DFT results

| compound | functional | remark | shortest Si–W bond length, charge state -1 [angstrom] | q_Bader(Si), charge state -1 [e] | N_↑ − N_↓ (q = -2) [μB] | shortest Si–W bond length, charge state -2 [angstrom] | q_Bader(Si), charge state -2 [e] |
|---|---|---|---|---|---|---|---|
| substitutional defect Si_S in an unsupported 2H-WS2 sheet one monolayer thick | HSE | such sites, shapes and spins missed their lab check | 2.46 | 0.22 | 0.0 | 2.56 | 0.09 |